DFT results

baddeleyite-type scandium oxyfluoride, +2% biaxial strain in (001), no Poisson relaxation by r2SCAN -> average distance from each atom to its closest neighbor 2.123 Å, shortest center-to-vertex distance in the F coordination polyhedron 2.166 Å, maximum first-shell bond length around fluorine 2.288 Å
Ni5Pu (P6/mmm), biaxial ε∥ = +1%, (0001) plane by LDA -> net spin moment 0.52 μB/atom